DFT results

When AlNi<sub>20</sub>B<sub>14</sub> in Fm-3m is calculated with r2SCAN meta-GGA, the bulk modulus K is 270 GPa.
When Sb-121 Moessbauer spectrometry of NiSbSe in Pmn2<sub>1</sub> is calculated with r2SCAN meta-GGA, the Sb isomer shift δ (vs. InSb) is -2.12 mm/s, the quadrupole coupling eQV_zz at the Sb site is -12.44 mm/s, the EFG V<sub>zz</sub> (Sb) is 28.4 ×10²¹ V/m² and the EFG asymmetry parameter η at the Sb site is 0.16.
When CuPaPO in P4/nmm is calculated with r2SCAN meta-GGA, the mean Bader atomic volume of protactinium is 17.6 Å^3, the mean Bader atomic volume of copper is 11.7 Å^3, the mean Bader atomic volume of phosphorus is 19.2 Å^3 and the mean Bader atomic volume of oxygen is 10.7 Å^3.
We ran r²SCAN+rVV10 shifted to the HSE06 gap on In<sub>2</sub>RaPo<sub>4</sub> in I422 and found that its real part of the refractive index at 589 nm with the electric field perpendicular to c is 4.20 and its refractive index for 589 nm light polarised parallel to the c-axis is 4.90.